dried amorphous SiO2, with strained, exposed Si and 1.4 free OH per nm², reaction PH2(tBu) → PH2* + tBu* (opening one of the surface's Si-O bonds; PH2(tBu) = (tert-butyl)phosphine), 1.45 nm² cell, gas at 10 Pa by transition-state theory on HSE06-D3(BJ)//r²SCAN+rVV10 (remark: r2SCAN+rVV10 missed its lab check on sticking probabilities; one patch of a glass that a learned potential made; the product can fall back, so it assumes a further step that takes 1 s; the slab has a lower form; with estimated vibrations) => log₁₀ of the net reaction rate per surface site (s⁻¹) at 150 °C, side reactions ignored -9.0, log₁₀ of the net reaction rate per surface site (s⁻¹) at 250 °C, side reactions ignored -6.2, log₁₀ of the net reaction rate per surface site (s⁻¹) at 350 °C, side reactions ignored -7.0, log₁₀ of the net reaction rate per surface site (s⁻¹) at 450 °C, side reactions ignored -7.8